Simulation summary

HSE06 run on Mg3Au2Zn (space group P4/mmm), Hg substituting for Au, 1 in 16 finished: substitution energy = 0.80 eV
r²SCAN+rVV10 run on orthorhombic As1 S3 Sb1 (space group Pnma), mercury substituting for antimony (Hg_Sb), substituted fraction x = 1/8 (remark: doubtful: the cells may differ in a second way, such as a distortion that only some of them made, so their differences needn't come from the stated change) finished: substitution energy = 1.15 eV
r²SCAN run on Ga4As3Bi (space group C2), In substituting for Ga (next to 2 As and 2 Bi), 1 in 24 finished: substitution energy = 0.42 eV
r²SCAN+rVV10 run on cubic Ba1 Pt1 Sr1 (space group F-43m), cobalt substituting for platinum (Co_Pt), substituted fraction x = 1/8 finished: substitution energy = 3.66 eV
vdW-DF-cx run on Sn2GeSi2 (space group C2/m), Al substituting for Ge, 1 in 6 (remark: doubtful: it includes the strain energy of another functional's geometry) finished: substitution energy = 0.36 eV
PET-MAD-S 1.6 (machine-learned potential) run on Sr2Ca6Ir (space group Fm-3m), Pd substituting for Ir, 1 in 4 finished: substitution energy = -0.17 eV
AM05 run on tetragonal Pt1 S1 (space group P42/m), iodine substituting for sulfur (I_S), substituted fraction x = 1/16 (remark: doubtful: it includes the strain energy of another functional's geometry) finished: substitution energy = 2.23 eV
r²SCAN run on η-carbide-type Ti4Cu2O, iridium substituting for copper (Ir_Cu), substituted fraction x = 1/8 finished: substitution energy = -1.51 eV
r²SCAN run on tetragonal Lu2 O4 Sr1 (space group I41/amd), sulfur substituting for oxygen (S_O), substituted fraction x = 1/16 finished: substitution energy = 2.70 eV
r²SCAN+SOC run on Zr2In9 (space group P-3m1), Nb substituting for Zr, 1 in 6 finished: substitution energy = 1.46 eV
rVV10+SOC run on cubic Sn1 Ti3 (space group Pm-3m), cadmium substituting for tin (Cd_Sn), substituted fraction x = 1/8 finished: substitution energy = 0.92 eV
AM05 run on infinite-layer SrCuO2 (space group P4/mmm), Ca substituting for Sr, 1 in 8 (remark: doubtful: it includes the strain energy of another functional's geometry) finished: substitution energy = -0.10 eV
r²SCAN run on In4Al3P4As3 (space group Cm), S substituting for As (site 2 of 3), 1 in 9 finished: substitution energy = 0.23 eV
PET-OMAD-S (machine-learned potential) run on Ta4MoSe10 (space group Cm), Nb substituting for Ta (site 3 of 4), 1 in 12 (remark: doubtful: it includes the strain energy of another functional's geometry) finished: substitution energy = -0.16 eV
SevenNet-l3i5 (machine-learned potential) run on tetragonal Cd1 Cs1 Li1 Te2 (space group I-4m2), potassium substituting for cesium (K_Cs), substituted fraction x = 1/9 finished: substitution energy = 0.20 eV
MACE-MPA-0 (machine-learned potential) run on hexagonal Ga1 Hf5 Sb3 (space group P63/mcm), aluminum substituting for gallium (Al_Ga), substituted fraction x = 1/4 finished: substitution energy = 0.58 eV
GGA-PBEsol run on LaSe2 (space group C2/m), As substituting for Se (next to 4 La and 1 Se), 1 in 16 (remark: doubtful: the cells may differ in a second way, such as a distortion that only some of them made, so their differences needn't come from the stated change) finished: substitution energy = 1.69 eV
MACE-MPA-0 (machine-learned potential) run on cubic Cr4 Mo1 Pt1 (space group F-43m), tungsten substituting for chromium (W_Cr), substituted fraction x = 1/16 finished: substitution energy = 0.72 eV
GGA-PBEsol run on B2 PdIn, beryllium substituting for palladium (Be_Pd), substituted fraction x = 1/16 (remark: doubtful) finished: substitution energy = 2.22 eV
r²SCAN+rVV10 run on monoclinic Ba2 Hf1 Se4 (space group P21/m), lutetium substituting for hafnium (Lu_Hf), substituted fraction x = 1/4 (remark: doubtful) finished: substitution energy = 0.84 eV
rMS-RPBEl run on monoclinic ordered K0.4Li0.6I (space group C2/m), sodium substituting for lithium (Na_Li) (4-fold site), substituted fraction x = 1/9 (remark: doubtful: it includes the strain energy of another functional's geometry) finished: substitution energy = 0.06 eV
GGA-PBEsol run on BeCdZn2S4 (space group Cm), Cl substituting for S (site 1 of 8), 1 in 16 finished: substitution energy = 1.15 eV
MACE-MPA-0 (machine-learned potential) run on hexagonal C2 Cr4 Ge1 P1 (space group P-6m2), sulfur substituting for phosphorus (S_P), substituted fraction x = 1/4 finished: substitution energy = 0.25 eV
r²SCAN run on hexagonal Ga2S3, selenium substituting for gallium (Se_Ga) (site 1 of 2), substituted fraction x = 1/12 finished: substitution energy = 3.65 eV
LDA run on Mg3Sn2ZnO6 (space group Pm), Pb substituting for Sn (site 1 of 2), 1 in 4 (remark: doubtful: it includes the strain energy of another functional's geometry) finished: substitution energy = 0.13 eV
optB88-vdW run on monoclinic B1 C4 N4 Tl1 (space group C2/c), phosphorus substituting for carbon (P_C), substituted fraction x = 1/16 (remark: doubtful: it includes the strain energy of another functional's geometry) finished: substitution energy = 1.79 eV
r²SCAN run on InAl3N2P2 (space group P3m1), Si substituting for Al (site 2 of 3), 1 in 12 finished: substitution energy = 2.55 eV
MS-B86bl run on zinc-blende GaP (space group F-43m), Bi substituting for P, 1 in 16 (remark: doubtful: it includes the strain energy of another functional's geometry) finished: substitution energy = 1.71 eV
r²SCAN run on orthorhombic B4 Hf1 Ti2 (space group Immm), vanadium substituting for titanium, substituted fraction x = 1/10 finished: substitution energy = 0.21 eV
optB88-vdW run on rhombohedral Cu1 In4 Pt2 (space group R-3m), palladium substituting for platinum (Pd_Pt), substituted fraction x = 1/8 (remark: doubtful: it includes the strain energy of another functional's geometry) finished: substitution energy = 0.20 eV
BLYP run on chalcopyrite ZnGeAs2 (space group I-42d), rhodium substituting for zinc (Rh_Zn), substituted fraction x = 1/8 (remark: doubtful: it includes the strain energy of another functional's geometry) finished: substitution energy = 0.70 eV
r²SCAN run on trigonal Cr1 Mo2 N4 Nb1 (space group P3m1), oxygen substituting for nitrogen (O_N) (next to 6 Mo), substituted fraction x = 1/16 finished: substitution energy = -0.63 eV